r²SCAN gives Rb2MoOCl5 (I4mm) a formation enthalpy of -1.84 eV per atom.